DFT results

| formula | space group | system | theory | result |
|---|---|---|---|---|
| HfTiO4 | C2/m | +2.4% biaxial strain in the (001) plane | PBEsol | longest Hf bond length in the first coordination shell 2.163 Å; (001) out-of-plane strain -2.109 % |
| CeNiPdAl₃ | P6₃/mmc, no. 194 | - | PBEsol | density 6.387 g cm⁻³; mean nearest-neighbour distance 2.648 Å; a-axis lattice constant 5.310 Å; c 8.224 Å; average distance from the Ce site to its 18 nearest neighbors 3.261 Å |